PBE0-D3(BJ)//ωB97X-D3(BJ) run on gas-phase dissociation BH2(OMe) → BH2 + OCH3 (remark: not checked against measurements) finished: ΔE_diss(0 K) = 5.79 eV